DFT results

Our DFT code (PBEsol) predicts that a heavily arsenic-doped surface layer (4.6×10²⁰ cm⁻³, initially 20 nm deep) in silicon with 1×10¹⁸ cm⁻³ background indium after 0.024 s of diffusion at 1200 °C has a drive-in of 2.97 nm, a sheet resistance of 307 Ω/sq, a slope at the junction of 0.439 nm/decade and an active dopant at the surface of 19.5 10¹⁹ cm⁻³.
VASP (r2SCAN) with the Fermi model gives Si:As (20 nm, 1×10²¹ cm⁻³) on Si:B (1×10¹⁸ cm⁻³) annealed 0.04 s at 1250 °C a drive-in of 14.4 nm, a sheet resistance of 246 Ω/sq, a slope at the junction of 1.79 nm/decade and an active dopant at the surface of 19.3 10¹⁹ cm⁻³.